AM05 predicts that Pb2Sn2Se2STe (space group Pmm2) (remark: doubtful: it includes the strain energy of another functional's geometry) has an energy relative to the composition-weighted average of Pb2Sn2S3Te and Pb2Sn2Se3Te in their Pmm2 forms of -5.520 meV/atom.